When Y5B (space group Pmc21) is calculated with r2SCAN, the heat of formation is -0.13 eV per atom.
We ran r2SCAN on Ag$_{2}$O$_{5}$Si (space group #2) and found that its heat of formation is -1.10 eV per atom.
When BeO$_{5}$SiZr (space group #14) is calculated with r2SCAN, the heat of formation is -3.19 eV per atom.
We ran r2SCAN on MoCrRh5Pt (space group Amm2) and found that its heat of formation is -0.21 eV per atom.
When Co$_{8}$MgRu$_{3}$ (space group #164) is calculated with r2SCAN, the heat of formation is 0.21 eV per atom.
When D022 Pt$_{3}$Ta is calculated with r2SCAN, the heat of formation is -0.76 eV per atom.
We ran r2SCAN on Ta2MoFe6 (space group I41/amd) and found that its heat of formation is -0.03 eV per atom.
When Cl$_{2}$Mn$_{2}$Te (space group #194) is calculated with r2SCAN+rVV10, the heat of formation is -1.15 eV per atom.